Simulation summary

formula & symmetry & case & theory & remark & phonon thermal conductivity k$_{ph}$ at 300 K for a Casimir length of 20 nm [W/(m K)] & phonon thermal conductivity k$_{ph}$ at 300 K for a Casimir length of 100 nm [W/(m K)] & phonon thermal conductivity k$_{ph}$ at 300 K for a Casimir length of 1000 nm [W/(m K)] \\
\hline
C & Fd-3m, no. 227 & Re$_{\mathrm{C}}$ center, charge +1, 2 unpaired electrons, no free-carrier scattering, 1e20 defects/cm³ & r2SCAN + T-matrix and Boltzmann transport & this method missed its lab check on dopants that give free carriers; leaves out scattering by the defect's spin or reorientation & 60.8 & 158 & 280 \\